Calculated properties

With OFR2, we obtain for O8Rb2Se2Sn in R-3m, #166 a formation energy from the elements of -1.17 eV atom⁻¹.
With r²SCAN, we obtain for AgCu2PSe4 in I-42m, #121 a formation energy from the elements of -0.20 eV atom⁻¹.
With MS1, we obtain for Mn2P2O7 in P21/c (remark: doubtful: it includes the strain energy of another functional's geometry) a formation energy from the elements of -2.21 eV atom⁻¹.
Calculations on Cs2FNbO3 in I4mm, #107 with r²SCAN yield a formation energy from the elements of -2.78 eV atom⁻¹.
Calculations on Ag5PO4Te in P4/nmm with BEEF-vdW yield a formation energy from the elements of -0.90 eV atom⁻¹.
Calculations on Co4InNi5 in P4/mmm, #123 with HSE06 (remark: doubtful: the cell isn't fully relaxed) yield a formation energy from the elements of -0.08 eV atom⁻¹.
Calculations on ordered Sn0.5Ge0.5Se in P4/mmm, #123 with r²SCAN yield a formation energy from the elements of -0.23 eV atom⁻¹.
Calculations on CdCuGe2P3As in P1 with HSE06 (remark: doubtful: it includes the strain energy of another functional's geometry) yield a formation energy from the elements of -0.04 eV atom⁻¹.
With PBEsol, we obtain for Bi2LiO6Os in R3, #146 a formation energy from the elements of -1.31 eV atom⁻¹.
With PBEsol, we obtain for Sn6Se5 in C2/m a formation energy from the elements of -0.32 eV atom⁻¹.
With HSE06, we obtain for CaZnBiSb in I4/mmm a formation energy from the elements of -0.53 eV atom⁻¹.
With PBEsol, we obtain for Cd4HfO8Si in P2/m, #10 a formation energy from the elements of -1.93 eV atom⁻¹.